{"formula": "YLuF2Cl4", "sg": "C2", "xc": "DFT-r2SCAN", "mean distance from Lu to its 2 nearest neighbours [Å]": 2.119, "mean distance from Y to its 2 nearest neighbours [Å]": 2.170}